Computed values

We ran r2SCAN on Ti diffusion in bulk Mo (remark: this method missed its lab check) and found that its migration barrier of the Ti_Mo–V_Mo complex is 1.49 eV.